SiO2 on (11-20)-oriented SiC (4H polytype), C atom (bonded to 1 O at 1.27 Å and 2 Si at 1.88 to 1.90 Å; 2.2 Å from the defect's centre; 0.9 Å into the 4H-SiC from the interface) at a Si dangling bond (backed by three C) with added F (charge +2; at the interface) in a stack
functional: HSE
remark: one small model of the interface; includes a wider rearrangement of the stack
intrinsic-atomic-orbital (IAO) charge of C (ground state): -0.09 e